Relaxed structures from a DFT study of interstitial Cu at the intrinsic stacking fault on (111) in C (Fd-3m)

They can include metastable forms, forms that only their symmetry keeps from distorting, and reference structures, such as a clean host or a free molecule. Many lattices were held, and may come from another functional. Learned potentials proposed many of the starting structures, and made any amorphous part.

A periodic cell with the fault and a point defect at one site (264 C and 1 Cu atoms, charge +1), relaxed in r2SCAN:
265
Lattice="7.5537 -4.3611 0 0 8.7223 0 0 0 22.6721" pbc="T T T"
C 3.777 -2.18 1.525
C 6.295 -2.18 1.525
C -0.001 0 1.524
C 2.518 0.001 1.525
C 5.036 0 1.525
C 1.259 2.181 1.525
C 3.776 2.181 1.525
C 6.294 2.181 1.525
C 0 4.361 1.525
C 2.518 4.362 1.524
C 5.035 4.362 1.525
C 1.259 6.543 1.525
C 5.035 -2.907 2.036
C 1.259 -0.726 2.035
C 3.776 -0.726 2.036
C 6.295 -0.726 2.035
C 0 1.454 2.035
C 2.518 1.454 2.036
C 5.035 1.454 2.036
C 1.259 3.635 2.036
C 3.776 3.635 2.036
C 6.294 3.635 2.035
C 0 5.815 2.036
C 2.518 5.815 2.036
C 5.036 -2.907 3.572
C 1.259 -0.727 3.571
C 3.777 -0.727 3.572
C 6.294 -0.727 3.571
C 0 1.454 3.571
C 2.518 1.454 3.572
C 5.036 1.454 3.572
C 1.259 3.634 3.572
C 3.777 3.634 3.572
C 6.295 3.634 3.571
C 0 5.815 3.571
C 2.518 5.815 3.572
C 6.295 -3.634 4.082
C 2.518 -1.454 4.083
C 5.035 -1.454 4.083
C 1.259 0.727 4.083
C 3.777 0.727 4.083
C 6.295 0.727 4.082
C 0 2.907 4.082
C 2.518 2.907 4.083
C 5.036 2.907 4.082
C 1.259 5.088 4.083
C 3.777 5.088 4.083
C 0 7.269 4.082
C 6.295 -3.634 5.618
C 2.518 -1.454 5.619
C 5.036 -1.454 5.619
C 1.259 0.727 5.619
C 3.777 0.727 5.619
C 6.295 0.727 5.619
C 0 2.907 5.619
C 2.518 2.907 5.619
C 5.036 2.907 5.619
C 1.259 5.088 5.619
C 3.777 5.088 5.619
C 0 7.268 5.618
C 3.777 -2.181 6.13
C 6.294 -2.181 6.13
C 0 0 6.13
C 2.518 -0.001 6.13
C 5.036 0 6.13
C 1.259 2.181 6.13
C 3.778 2.181 6.13
C 6.296 2.181 6.13
C 0 4.361 6.13
C 2.518 4.361 6.13
C 5.037 4.361 6.13
C 1.259 6.541 6.13
C 6.294 -2.181 7.666
C 2.518 -0.002 7.666
C 5.037 -0.001 7.666
C 1.258 2.181 7.666
C 3.778 2.181 7.666
C 6.296 2.18 7.666
C -0.001 4.361 7.666
C 2.518 4.361 7.666
C 5.037 4.361 7.666
C 1.259 6.54 7.666
C 3.777 6.54 7.666
C -0.001 8.721 7.666
C 5.036 -2.908 8.178
C 7.551 -2.908 8.176
C 3.778 -0.73 8.176
C 6.295 -0.728 8.178
C 2.518 1.453 8.175
C 5.039 1.454 8.176
C 1.258 3.635 8.176
C 3.779 3.636 8.176
C 6.295 3.634 8.178
C 0 5.814 8.178
C 2.518 5.814 8.178
C 1.258 7.993 8.176
C 5.036 -2.908 9.715
C 7.55 -2.908 9.71
C 3.78 -0.731 9.71
C 6.296 -0.728 9.715
C 2.518 1.453 9.705
C 5.041 1.453 9.71
C 1.257 3.638 9.71
C 3.779 3.638 9.71
C 6.294 3.633 9.715
C 0.001 5.814 9.715
C 2.518 5.815 9.715
C 1.257 7.991 9.71
C 5.039 -1.457 10.232
C 1.251 0.721 10.215
C 3.786 0.721 10.215
C 6.299 0.725 10.232
C 0 2.907 10.229
C 2.518 2.916 10.215
C 5.037 2.907 10.229
C 7.551 2.905 10.232
C 1.259 5.091 10.232
C 3.778 5.091 10.232
C 6.292 5.086 10.232
C 2.518 7.267 10.229
C 5.039 -1.458 11.796
C 7.549 -1.451 11.792
C 1.247 0.719 11.761
C 3.79 0.718 11.761
C 6.299 0.726 11.796
C 2.518 2.921 11.762
C 5.041 2.91 11.792
C 7.551 2.903 11.795
C 1.258 5.091 11.796
C 3.779 5.091 11.795
C 6.291 5.087 11.796
C 2.518 7.262 11.792
C 2.519 1.452 12.212
C 5.036 -2.908 12.323
C 7.544 -2.905 12.305
C 3.78 -0.738 12.305
C 6.295 -0.727 12.323
C 5.046 1.456 12.306
C 1.251 3.641 12.305
C 3.785 3.641 12.305
C 6.295 3.634 12.323
C 0 5.814 12.323
C 2.518 5.814 12.322
C 1.257 7.984 12.305
C 2.522 1.444 13.658
C 5.036 -2.908 13.896
C 7.525 -2.914 13.874
C 3.797 -0.752 13.873
C 6.303 -0.732 13.896
C 5.066 1.448 13.874
C 6.287 3.629 13.896
C 1.249 3.663 13.873
C 3.789 3.664 13.873
C 0 5.814 13.897
C 2.518 5.823 13.895
C 1.239 7.969 13.873
C 1.166 0.669 14.323
C 3.868 0.672 14.324
C 2.52 3.019 14.322
C 5.05 -1.466 14.417
C 2.518 -1.447 14.418
C 6.311 0.72 14.417
C 0.008 2.903 14.418
C 5.029 2.903 14.418
C 7.54 2.895 14.418
C 1.255 5.105 14.418
C 3.781 5.106 14.417
C 6.278 5.082 14.417
Cu 2.51 1.47 15.374
C 5.048 -1.469 15.973
C 7.534 -1.442 15.98
C 6.313 0.724 15.973
C 5.055 2.919 15.979
C 7.541 2.892 15.974
C 1.251 5.107 15.974
C 3.785 5.108 15.974
C 6.275 5.085 15.973
C 2.518 7.245 15.978
C 1.13 0.646 16.066
C 3.903 0.65 16.061
C 2.521 3.066 16.075
C 3.787 -2.18 16.492
C 6.289 -2.188 16.493
C 5.097 -0.036 16.519
C 6.3 2.172 16.492
C 7.489 4.324 16.52
C 0.004 4.371 16.493
C 2.518 4.44 16.522
C 5.032 4.371 16.493
C 1.248 6.541 16.492
C 2.517 -0.09 16.571
C 1.18 2.228 16.577
C 3.855 2.229 16.575
C 3.78 -2.18 18.044
C 6.292 -2.183 18.044
C 6.296 2.179 18.044
C 0.001 4.365 18.044
C 5.035 4.365 18.044
C 1.255 6.542 18.044
C 2.518 -0.018 18.076
C 5.054 -0.01 18.061
C 1.242 2.191 18.078
C 3.793 2.19 18.077
C 2.518 4.386 18.064
C 7.534 4.35 18.062
C 5.035 -2.907 18.558
C 7.542 -2.912 18.572
C 3.786 -0.734 18.571
C 6.302 -0.731 18.567
C 5.047 1.45 18.572
C 2.518 1.454 18.561
C 1.257 3.648 18.572
C 3.779 3.648 18.572
C 6.286 3.63 18.568
C 0 5.816 18.558
C 2.518 5.826 18.568
C 1.249 7.988 18.571
C 5.035 -2.906 20.1
C 7.548 -2.909 20.106
C 3.781 -0.729 20.105
C 6.299 -0.729 20.104
C 2.517 1.454 20.101
C 5.04 1.452 20.106
C 1.258 3.641 20.106
C 3.777 3.641 20.106
C 6.289 3.632 20.104
C -0.001 5.816 20.1
C 2.517 5.822 20.105
C 1.254 7.993 20.105
C 2.517 -1.452 20.616
C 5.038 -1.455 20.615
C 1.256 0.726 20.613
C 3.778 0.726 20.613
C 6.297 0.726 20.615
C 0 2.908 20.616
C 2.517 2.911 20.613
C 5.035 2.908 20.616
C 7.55 2.906 20.615
C 1.258 5.093 20.615
C 3.776 5.093 20.615
C 6.291 5.087 20.615
C 1.258 0.727 22.149
C 3.777 0.727 22.149
C 2.518 2.908 22.149
C 2.518 -1.452 22.151
C 5.037 -1.454 22.151
C 6.296 0.727 22.151
C 0 2.908 22.151
C 5.035 2.908 22.151
C 7.552 2.907 22.151
C 1.259 5.09 22.151
C 3.776 5.09 22.151
C 6.293 5.088 22.151
C 7.553 -4.361 22.661
C 3.777 -2.179 22.662
C 6.295 -2.181 22.662
C 2.518 0.001 22.661
C 5.036 0 22.661
C 1.259 2.181 22.661
C 3.776 2.181 22.661
C 6.294 2.181 22.662
C 0 4.362 22.662
C 2.518 4.363 22.661
C 5.035 4.362 22.662
C 1.258 6.543 22.662

A periodic cell with the fault and a point defect at one site (264 C and 1 Cu atoms, charge +1), relaxed in r2SCAN:
265
Lattice="7.5537 -4.3611 0 0 8.7223 0 0 0 22.6721" pbc="T T T"
C 2.518 -0.005 0.002
C 5.043 -0.005 0.005
C 1.256 2.181 0.002
C 3.781 2.181 0.002
C 2.519 4.367 0.004
C 7.548 4.356 0.005
C 3.777 -2.181 1.535
C 6.295 -2.182 1.535
C 2.518 -0.003 1.537
C 5.04 -0.003 1.538
C 1.258 2.18 1.536
C 3.779 2.18 1.536
C 6.295 2.179 1.535
C 0.001 4.36 1.535
C 2.518 4.364 1.538
C 5.035 4.36 1.535
C 7.551 4.358 1.538
C 1.259 6.541 1.535
C 7.553 -2.909 2.046
C 3.778 -0.728 2.047
C 6.297 -0.729 2.047
C 2.518 1.453 2.045
C 5.037 1.452 2.046
C 1.259 3.635 2.046
C 3.777 3.634 2.047
C 6.293 3.632 2.047
C 0 5.814 2.045
C 2.518 5.816 2.047
C 5.036 5.814 2.045
C 1.258 7.994 2.047
C 5.036 -2.908 3.581
C 3.777 -0.728 3.582
C 6.296 -0.728 3.582
C 0 1.453 3.582
C 2.518 1.453 3.581
C 5.036 1.453 3.582
C 1.259 3.634 3.582
C 3.777 3.634 3.582
C 6.294 3.633 3.582
C 0 5.814 3.581
C 2.518 5.815 3.582
C 1.259 7.995 3.582
C 6.294 -3.635 4.093
C 2.518 -1.454 4.093
C 5.036 -1.454 4.093
C 1.259 0.726 4.092
C 3.777 0.726 4.092
C 6.295 0.726 4.093
C 0 2.907 4.093
C 2.518 2.907 4.092
C 5.035 2.907 4.093
C 1.259 5.088 4.092
C 3.777 5.088 4.093
C 0 7.268 4.093
C 6.294 -3.634 5.628
C 2.518 -1.453 5.628
C 5.036 -1.454 5.628
C 1.259 0.727 5.628
C 3.777 0.727 5.628
C 6.295 0.727 5.628
C 0 2.907 5.628
C 2.518 2.907 5.628
C 5.035 2.907 5.628
C 1.259 5.088 5.628
C 3.777 5.088 5.628
C 0 7.269 5.628
C 3.777 -2.18 6.139
C 6.295 -2.18 6.139
C 0 0 6.139
C 2.518 0 6.139
C 5.035 0 6.139
C 1.259 2.181 6.139
C 3.776 2.181 6.139
C 6.294 2.181 6.139
C 0 4.361 6.139
C 2.518 4.361 6.139
C 5.036 4.361 6.139
C 1.259 6.542 6.139
C 3.777 -2.18 7.674
C 6.295 -2.18 7.674
C 0 0.001 7.674
C 2.518 0.001 7.675
C 5.035 0.001 7.674
C 1.259 2.181 7.675
C 3.776 2.181 7.675
C 6.294 2.181 7.674
C 0 4.362 7.674
C 2.518 4.362 7.674
C 5.036 4.362 7.674
C 1.259 6.542 7.674
C 5.036 -2.907 8.185
C 1.259 -0.726 8.185
C 3.777 -0.726 8.185
C 6.294 -0.726 8.185
C 0 1.454 8.185
C 2.518 1.454 8.186
C 5.035 1.454 8.185
C 1.259 3.635 8.185
C 3.776 3.635 8.185
C 6.295 3.635 8.185
C 0 5.816 8.184
C 2.518 5.815 8.185
C 5.035 -2.906 9.718
C 7.553 -2.906 9.719
C 1.258 -0.726 9.719
C 3.777 -0.726 9.719
C 6.294 -0.726 9.718
C 2.517 1.455 9.721
C 5.036 1.455 9.719
C 1.258 3.636 9.719
C 3.777 3.636 9.719
C 6.295 3.635 9.719
C 0 5.816 9.718
C 2.517 5.816 9.719
C 6.294 -3.633 10.234
C 2.517 -1.454 10.234
C 5.035 -1.453 10.234
C 7.552 -1.452 10.234
C 1.258 0.728 10.235
C 3.777 0.728 10.235
C 6.295 0.728 10.234
C 2.518 2.909 10.235
C 5.037 2.909 10.234
C 1.258 5.09 10.234
C 3.777 5.09 10.234
C 0 7.269 10.234
C 6.294 -3.632 11.791
C 5.034 -1.453 11.792
C 7.549 -1.45 11.791
C 1.257 0.727 11.794
C 3.778 0.728 11.794
C 6.295 0.73 11.791
C 2.518 2.911 11.794
C 5.039 2.911 11.791
C 1.257 5.09 11.792
C 3.778 5.09 11.792
C 0 7.269 11.792
C 2.518 7.266 11.791
C 5.035 -2.906 12.315
C 7.548 -2.903 12.309
C 3.776 -0.731 12.309
C 6.289 -0.722 12.311
C 2.517 1.455 12.312
C 5.041 1.458 12.309
C 1.253 3.639 12.308
C 3.782 3.639 12.309
C 6.3 3.639 12.311
C -0.001 5.816 12.315
C 2.517 5.811 12.312
C 1.259 7.991 12.309
C 5.035 -2.906 13.879
C 7.541 -2.901 13.864
C 3.778 -0.738 13.865
C 6.285 -0.72 13.869
C 2.517 1.455 13.872
C 5.047 1.46 13.865
C 1.248 3.644 13.863
C 3.788 3.644 13.863
C 6.304 3.641 13.869
C 0 5.817 13.879
C 2.517 5.807 13.871
C 1.257 7.984 13.865
C 6.292 -3.63 14.397
C 5.034 -1.455 14.398
C 7.532 -1.44 14.377
C 1.242 0.718 14.361
C 3.793 0.718 14.363
C 6.297 0.731 14.397
C 2.518 2.929 14.357
C 5.056 2.92 14.378
C 1.255 5.091 14.398
C 3.78 5.09 14.398
C 2.518 7.25 14.382
C 0.001 7.267 14.398
C 6.289 -3.625 15.949
C 5.031 -1.461 15.949
C 7.489 -1.416 15.918
C 1.182 0.688 15.862
C 3.853 0.687 15.865
C 6.301 0.736 15.949
C 5.099 2.944 15.92
C 2.517 2.997 15.854
C 1.25 5.091 15.949
C 3.786 5.09 15.949
C 2.518 7.205 15.925
C 0.005 7.261 15.949
C 1.127 2.249 16.347
C 2.52 -0.132 16.375
C 3.907 2.245 16.356
C 6.275 -2.177 16.468
C 5.055 -0.01 16.462
C 7.543 0.016 16.468
C 6.315 2.184 16.468
C 2.518 4.381 16.459
C 5.047 4.376 16.468
C 7.535 4.352 16.461
C 1.253 6.527 16.469
C 3.783 6.527 16.469
Cu 2.509 1.488 17.087
C 6.278 -2.176 18.026
C 0.007 0.003 18.025
C 5.03 0.003 18.025
C 7.542 0.01 18.026
C 6.312 2.185 18.026
C 2.518 4.35 18.024
C 5.048 4.371 18.026
C 1.257 6.525 18.026
C 3.78 6.525 18.026
C 2.52 -0.098 18.131
C 1.167 2.229 18.142
C 3.869 2.227 18.138
C 6.288 -0.724 18.544
C 6.303 3.637 18.544
C 0.001 5.814 18.544
C 2.518 5.805 18.543
C 5.036 5.814 18.544
C 7.522 -2.906 18.569
C 3.79 -0.755 18.567
C 5.069 1.454 18.568
C 1.242 3.657 18.568
C 3.795 3.656 18.567
C 1.248 7.968 18.567
C 2.522 1.439 18.793
C 7.541 -2.912 20.115
C 3.786 -0.737 20.114
C 6.293 -0.727 20.096
C 5.05 1.449 20.115
C 1.256 3.645 20.115
C 3.781 3.644 20.114
C 6.298 3.634 20.096
C 0.001 5.813 20.097
C 2.519 5.81 20.095
C 5.036 5.813 20.097
C 1.252 7.985 20.113
C 2.519 1.45 20.218
C 5.04 -1.458 20.618
C 7.55 -1.453 20.617
C 6.301 0.723 20.618
C 2.519 2.923 20.649
C 5.041 2.908 20.617
C 7.551 2.903 20.617
C 1.259 5.092 20.618
C 3.778 5.091 20.618
C 6.29 5.084 20.619
C 2.519 7.262 20.616
C 1.244 0.716 20.651
C 3.794 0.716 20.651
C 5.039 -1.457 22.158
C 7.552 -1.454 22.157
C 1.249 0.719 22.174
C 3.788 0.719 22.175
C 6.299 0.724 22.159
C 2.518 2.917 22.174
C 5.039 2.907 22.157
C 7.551 2.904 22.158
C 1.259 5.09 22.158
C 3.778 5.09 22.158
C 6.292 5.085 22.159
C 2.518 7.265 22.157
C 3.778 -2.181 22.669
C 6.295 -2.183 22.67
C 6.296 2.178 22.669
C 0.002 4.361 22.67
C 5.035 4.36 22.67
C 1.258 6.541 22.669

A periodic cell with the fault and a point defect at one site (264 C and 1 Cu atoms, charge +1), relaxed in r2SCAN:
265
Lattice="7.5537 -4.3611 0 0 8.7223 0 0 0 22.6721" pbc="T T T"
C 6.294 -2.181 1.525
C 2.517 -0.001 1.525
C 5.035 -0.001 1.524
C 7.553 0 1.525
C 1.258 2.18 1.525
C 3.775 2.179 1.525
C 6.293 2.179 1.525
C 2.517 4.36 1.524
C 5.034 4.36 1.525
C 7.553 4.36 1.524
C 1.258 6.54 1.525
C 3.777 6.54 1.525
C 7.553 -2.908 2.035
C 3.776 -0.728 2.036
C 6.294 -0.727 2.035
C 2.516 1.452 2.036
C 5.034 1.453 2.036
C 7.553 1.453 2.036
C 1.258 3.634 2.035
C 3.775 3.633 2.035
C 6.294 3.633 2.035
C 2.517 5.814 2.036
C 5.035 5.814 2.036
C 1.258 7.994 2.035
C 5.035 -2.908 3.572
C 1.258 -0.727 3.571
C 3.776 -0.727 3.571
C 6.294 -0.727 3.571
C -0.001 1.453 3.571
C 2.517 1.453 3.572
C 5.035 1.453 3.571
C 7.553 1.454 3.572
C 1.258 3.634 3.571
C 3.776 3.634 3.571
C 6.294 3.634 3.571
C 2.517 5.814 3.571
C 6.294 -3.634 4.083
C 2.517 -1.454 4.082
C 5.035 -1.454 4.082
C 1.258 0.727 4.083
C 3.776 0.726 4.082
C 6.294 0.727 4.082
C -0.001 2.907 4.082
C 2.517 2.907 4.082
C 5.035 2.907 4.082
C 7.553 2.908 4.083
C 1.258 5.088 4.082
C 3.776 5.088 4.082
C 6.294 -3.634 5.619
C 2.518 -1.453 5.618
C 5.036 -1.453 5.618
C 1.259 0.727 5.619
C 3.776 0.727 5.618
C 6.294 0.727 5.618
C 0 2.908 5.619
C 2.518 2.908 5.618
C 5.036 2.908 5.618
C 1.259 5.089 5.618
C 3.777 5.088 5.618
C 0 7.269 5.619
C 3.776 -2.18 6.129
C 6.294 -2.18 6.13
C 0 0.001 6.13
C 2.518 0.001 6.13
C 5.035 0.001 6.129
C 1.259 2.181 6.13
C 3.777 2.181 6.129
C 6.295 2.181 6.13
C 0 4.362 6.129
C 2.518 4.362 6.129
C 5.036 4.362 6.13
C 1.258 6.542 6.13
C 3.776 -2.179 7.665
C 6.294 -2.179 7.666
C 0 0.001 7.666
C 2.518 0.002 7.666
C 5.036 0.002 7.664
C 1.259 2.182 7.666
C 3.777 2.182 7.665
C 6.295 2.182 7.666
C 0 4.363 7.665
C 2.518 4.363 7.664
C 5.035 4.363 7.666
C 1.259 6.543 7.666
C 5.035 -2.905 8.176
C 1.259 -0.725 8.177
C 3.777 -0.725 8.175
C 6.294 -0.724 8.176
C 0 1.456 8.177
C 2.519 1.456 8.176
C 5.036 1.455 8.176
C 1.259 3.637 8.175
C 3.776 3.636 8.175
C 6.294 3.636 8.177
C 0 5.816 8.177
C 2.518 5.816 8.176
C 5.034 -2.904 9.711
C 1.261 -0.726 9.712
C 3.779 -0.724 9.71
C 6.294 -0.723 9.71
C 0 1.458 9.711
C 2.52 1.457 9.711
C 5.036 1.455 9.71
C 1.26 3.638 9.71
C 3.775 3.637 9.71
C 6.293 3.635 9.712
C 0 5.815 9.712
C 2.518 5.816 9.71
C 6.291 -3.63 10.225
C 2.523 -1.454 10.224
C 5.036 -1.449 10.227
C 1.263 0.731 10.224
C 3.78 0.728 10.227
C 6.294 0.728 10.228
C 0 2.916 10.223
C 2.518 2.913 10.227
C 5.031 2.907 10.224
C 1.26 5.089 10.228
C 3.774 5.09 10.227
C 0 7.268 10.226
C 6.285 -3.626 11.781
C 2.526 -1.456 11.78
C 5.031 -1.445 11.787
C 1.269 0.735 11.78
C 3.785 0.73 11.787
C 6.293 0.725 11.79
C 0 2.921 11.777
C 2.522 2.916 11.787
C 5.028 2.905 11.78
C 1.261 5.086 11.79
C 3.769 5.092 11.787
C 0 7.262 11.784
C 5.014 -2.892 12.298
C 1.272 -0.732 12.284
C 3.778 -0.72 12.315
C 6.291 -0.725 12.315
C 0 1.473 12.278
C 2.541 1.469 12.297
C 5.039 1.454 12.316
C 1.262 3.637 12.315
C 3.776 3.641 12.315
C 6.281 3.629 12.285
C 0 5.798 12.304
C 2.514 5.815 12.316
C 1.34 -0.764 13.81
C 0.001 1.55 13.794
C 6.214 3.597 13.812
C 4.966 -2.867 13.862
C 3.784 -0.716 13.889
C 6.286 -0.722 13.889
C 5.042 1.447 13.89
C 2.589 1.495 13.86
C 1.268 3.639 13.889
C 3.769 3.645 13.889
C 0 5.755 13.871
C 2.512 5.808 13.89
C 1.41 0.797 14.309
C 7.551 2.776 14.345
C 6.145 5.154 14.315
C 2.539 -1.463 14.406
C 5.025 -1.436 14.413
C 3.801 0.731 14.413
C 6.289 0.713 14.414
C 0 2.931 14.403
C 2.529 2.926 14.413
C 5.014 2.897 14.407
C 1.265 5.075 14.414
C 3.753 5.093 14.413
Cu 0.006 0.06 15.016
C 2.513 -1.451 15.968
C 5.023 -1.443 15.969
C 3.795 0.731 15.97
C 6.291 0.709 15.97
C 0 2.896 15.966
C 2.53 2.918 15.969
C 5.039 2.909 15.968
C 1.261 5.071 15.97
C 3.757 5.092 15.97
C 1.361 0.776 16.072
C 7.552 2.809 16.065
C 6.193 5.135 16.071
C 6.275 -2.16 16.509
C 2.553 0 16.511
C 5.037 -0.001 16.488
C 1.277 2.202 16.509
C 3.783 2.183 16.487
C 6.281 2.152 16.509
C -0.001 4.35 16.486
C 2.516 4.36 16.488
C 4.999 4.361 16.511
C 1.27 6.513 16.509
C 3.769 6.544 16.487
C 7.549 4.333 16.723
C 5.035 -0.002 18.039
C 7.553 -0.005 18.038
C 3.778 2.18 18.039
C 2.517 4.359 18.04
C 3.774 6.541 18.038
C 6.29 -2.172 18.055
C 2.531 -0.005 18.057
C 1.262 2.189 18.055
C 6.286 2.17 18.055
C 5.021 4.356 18.057
C 1.266 6.531 18.055
C 7.552 4.356 18.152
C 7.553 -2.894 18.587
C 3.781 -0.731 18.561
C 6.293 -0.724 18.56
C 5.031 1.448 18.56
C 7.553 1.446 18.558
C 2.522 1.454 18.559
C 1.259 3.637 18.56
C 3.77 3.63 18.561
C 6.278 3.623 18.591
C 2.521 5.81 18.56
C 5.03 5.815 18.559
C 1.274 7.984 18.59
C 7.553 -2.899 20.114
C 3.779 -0.731 20.101
C 6.294 -0.726 20.1
C 5.032 1.45 20.101
C 7.552 1.449 20.099
C 2.519 1.453 20.1
C 1.258 3.635 20.1
C 3.772 3.63 20.101
C 6.283 3.626 20.116
C 2.52 5.811 20.1
C 5.032 5.814 20.1
C 1.268 7.987 20.115
C 5.036 -1.455 20.612
C 7.553 -1.45 20.618
C 1.261 0.726 20.616
C 3.776 0.723 20.612
C 6.293 0.725 20.612
C 2.516 2.906 20.612
C 5.029 2.902 20.619
C 7.552 2.902 20.616
C 1.259 5.086 20.612
C 3.775 5.085 20.612
C 6.291 5.087 20.616
C 2.523 7.263 20.619
C 5.036 -1.456 22.15
C 3.775 0.724 22.15
C 6.293 0.726 22.149
C 2.516 2.906 22.149
C 1.258 5.087 22.149
C 3.776 5.086 22.15
C 7.553 -1.452 22.152
C 1.259 0.726 22.151
C 5.031 2.904 22.153
C 7.553 2.904 22.151
C 6.292 5.087 22.151
C 2.52 7.265 22.152
C 6.294 -2.181 22.661
C 2.518 -0.002 22.661
C 5.035 -0.002 22.66
C 7.553 0 22.662
C 1.258 2.18 22.661
C 3.774 2.178 22.662
C 6.293 2.178 22.661
C 2.517 4.359 22.66
C 5.034 4.359 22.661
C 7.552 4.359 22.66
C 1.259 6.539 22.661
C 3.777 6.539 22.662
